Calculated properties

dehydrated a-SiO2 (1.4 free OH nm⁻², strained and exposed Si), reaction RuCp2 → Ru(C5H5)* + C5H5* (opening one of the surface's Si-O bonds; RuCp2 = bis(cyclopentadienyl)ruthenium), 1.45 nm² cell | r2SCAN+rVV10 (remark: this method missed its lab check on barriers; an unconfirmed saddle; one patch of a glass that a learned potential made; the slab has a lower form) | activation barrier from the adsorbed state: 1.08 eV | transition-state energy referenced to the reactants at infinite separation: 0.23 eV
amorphous HfO2 surface bearing 6.7 OH groups per nm², reaction Hf(NEtMe)4 → HfC12H32N4(H)* (in which the surface's O-H bond parts, with what it took from the surface in brackets; Hf(NEtMe)4 = tetrakis(ethylmethylamido)hafnium), 1.19 nm² cell | r2SCAN+rVV10 (remark: this method missed its lab check on barriers; crowded by its periodic images; includes a rearrangement of the surface; one patch of a glass that a learned potential made) | activation barrier from the adsorbed state: 0.58 eV
(111)-oriented TiN terminated by a full monolayer of fluorine instead of the next plane of nitrogen, reaction F* + Hf(NMe2)4 → NMe2* + HfF(NMe2)3 (Hf(NMe2)4 = tetrakis(dimethylamido)hafnium), 0.93 nm² cell | optB88-vdW//r2SCAN+rVV10 (remark: r2SCAN+rVV10 missed its lab check on barriers; crowded by its periodic images; the saddle may be that of another motion) | activation barrier from the adsorbed state: 1.71 eV | transition-state energy referenced to the reactants at infinite separation: 0.77 eV
(2×1)-reconstructed Si(100) with each dimer capped by one NH2 and one H (NH2 groups all on the same side of the row), reaction Mo(CO)6 → Mo(CO)5* + CO, 1.18 nm² cell | rev-vdW-DF2//r2SCAN+rVV10 (remark: r2SCAN+rVV10 missed its lab check on barriers) | activation barrier from the adsorbed state: 1.30 eV | transition-state energy referenced to the reactants at infinite separation: 0.89 eV
Si0.5Ge0.5(100)-(2×1), with one H on each dimer atom, reaction Ge-H* + MoCl5 → Ge-MoCl4* + HCl, 1.22 nm² cell | optB88-vdW//r2SCAN+rVV10 (remark: r2SCAN+rVV10 missed its lab check on barriers; one random arrangement of the alloy) | activation barrier from the adsorbed state: 0.60 eV | transition-state energy referenced to the reactants at infinite separation: -0.38 eV
pristine Mo(110), reaction Ru(cymene)(chd) → Ru(cymene)* + chd* (Ru(cymene)(chd) = (1,3-cyclohexadiene)(p-cymene)ruthenium), 1.12 nm² cell | RPBE//r2SCAN+rVV10 (remark: r2SCAN+rVV10 missed its lab check on barriers; a higher saddle may lie on the way; crowded by its periodic images; the adsorbed molecule has a nearly broken bond) | activation barrier from the adsorbed state: 2.13 eV
Ru(0001) with O adatoms occupying 25% of the hcp hollow sites in a (2×2) array, reaction HfCp(NMe2)3 → Hf(C5H5)(NMe2)2* + NMe2* (HfCp(NMe2)3 = (cyclopentadienyl)tris(dimethylamido)hafnium), 1.01 nm² cell | r2SCAN+rVV10 (remark: this method missed its lab check on barriers; crowded by its periodic images; the adsorbed molecule has a nearly broken bond) | activation barrier from the adsorbed state: 0.25 eV
amorphous Al2O3 surface bearing 7.2 OH groups per nm², reaction C6H15OSi* + H2 → C6H16OSi + H* at a full inhibitor layer of butyl(dimethylamino)dimethylsilane (bound by SiMe2(nBu)(NMe2) + H* → SiC6H15* + C2H7N; 2.7 per nm²), 1.11 nm² cell | rev-vdW-DF2//r2SCAN+rVV10 (remark: r2SCAN+rVV10 missed its lab check on layers' densities and losses; one patch of a glass that a learned potential made; the slab has a lower form) | activation barrier from the adsorbed state: 1.83 eV | transition-state energy referenced to the reactants at infinite separation: 1.78 eV | ΔE_rxn (separated reactants → adsorbed products): 1.75 eV | reaction energy between isolated reactants and isolated products: 2.08 eV | E_des of the gaseous product: 0.33 eV
pristine Cu(111), reaction [C4H9S]* + Cu(hfac)2 → hfac* + [C4H9S]Cu(hfac) (Cu(hfac)2 = bis(hexafluoroacetylacetonato)copper) at a full inhibitor layer of butanethiol (bound by BuSH → C4H9S* + ½ H2; 6.1 per nm²), less one molecule per cell,, 1.48 nm² cell | r2SCAN+rVV10 (remark: not checked against measurements; a surface atom is drawn up, over an unknown barrier; from a constrained structure, not a true saddle; the adsorbed precursor is ionized, so this holds only at about one per cell) | activation barrier from the adsorbed state: 2.47 eV
disordered RuO2/Ru(0001) with 3.8 OH nm⁻², a stand-in for ruthenium's native oxide, reaction O-H* + Mo(NtBu)2(NMe2)2 → O-Mo(NtBu)2(NMe2)* + HNMe2 (Mo(NtBu)2(NMe2)2 = bis(tert-butylimido)bis(dimethylamido)molybdenum), 1.57 nm² cell | RPBE//r2SCAN+rVV10 (remark: r2SCAN+rVV10 missed its lab check on barriers; a lower path may exist; includes a change of the surface's moments; its electronic state is in doubt; one patch of a glass that a learned potential made) | activation barrier from the adsorbed state: 0.78 eV
hydroxylated monoclinic ZrO2(-111), with 4.5 bridging OH per nm², reaction C2H5O* + H2 → EtOH + H* at a full inhibitor layer of ethanol (bound by EtOH + OH* → C2H5O* + H2O; 4.5 per nm²), 1.33 nm² cell | HSE06-D3(BJ)//r2SCAN+rVV10 (remark: r2SCAN+rVV10 missed its lab check on layers' densities and losses) | activation barrier from the adsorbed state: 1.32 eV | transition-state energy referenced to the reactants at infinite separation: 1.18 eV | ΔE_rxn (separated reactants → adsorbed products): 0.77 eV | reaction energy between isolated reactants and isolated products: 1.90 eV | E_des of the gaseous product: 1.13 eV
clean TiSi2(001) with the C54 structure, reaction HfCp(OMe)3 → Hf(OMe)3* + C5H5* (HfCp(OMe)3 = (cyclopentadienyl)trimethoxohafnium), 1.57 nm² cell | RPBE//r2SCAN+rVV10 (remark: r2SCAN+rVV10 missed its lab check on barriers; a higher saddle may lie on the way; the saddle may be that of another motion; the slab has a lower form) | activation barrier from the adsorbed state: 0.66 eV | transition-state energy referenced to the reactants at infinite separation: -0.36 eV
amorphous Si3N4 with 4.3 × 10¹⁴ F/cm² and 4.3 × 10¹⁴ NH/cm², reaction N-H* + Ru(PhEt)(Et-chd) → N-Ru(PhEt)(Et-chd·H)* (Ru(PhEt)(Et-chd) = (1-ethyl-1,4-cyclohexadiene)(ethylbenzene)ruthenium), 1.16 nm² cell | optB88-vdW//r2SCAN+rVV10 (remark: r2SCAN+rVV10 missed its lab check on barriers; a lower path may exist; crowded by its periodic images; its edge-sharing tetrahedra may be unusually reactive; one patch of a glass that a learned potential made; the saddle may be that of another motion; the slab has a lower form) | activation barrier from the adsorbed state: 1.57 eV
bare W(110), reaction C2H5S* → C2H5* + S* at a full inhibitor layer of diethyl disulfide (bound by Et2S2 → 2 C2H5S*; 2.7 per nm²), 1.48 nm² cell | rev-vdW-DF2//r2SCAN+rVV10 (remark: r2SCAN+rVV10 missed its lab check on layers' densities and losses) | activation barrier: 0.26 eV
non-crystalline TiO2 (OH coverage 4.1 nm⁻²) carrying the adduct of O-H* + Ru(cymene)(chd) → O-Ru(cymene)(chd·H)*, reaction Ru(cymene)(chd·H)* + H2 → RuH(cymene)* + chd·H2, 1.46 nm² cell | rev-vdW-DF2//r2SCAN+rVV10 (remark: not checked against measurements; a lower path may exist; an approximate top, which may be no true saddle; one patch of a glass that a learned potential made) | activation barrier from the adsorbed state: 1.12 eV | transition-state energy referenced to the reactants at infinite separation: 1.04 eV
NH2/OH/NH-terminated amorphous Si2N2O (1.7, 3.4 and 3.4 groups/nm², respectively), reaction Ru(dmbd)(CO)3 → Ru(dmbd)(CO)2* + CO (Ru(dmbd)(CO)3 = tricarbonyl(2,3-dimethylbutadiene)ruthenium), 1.18 nm² cell | r2SCAN+rVV10 (remark: this method missed its lab check on barriers; its edge-sharing tetrahedra may be unusually reactive; one patch of a glass that a learned potential made; the slab has a lower form) | activation barrier from the adsorbed state: 1.70 eV | transition-state energy referenced to the reactants at infinite separation: 0.86 eV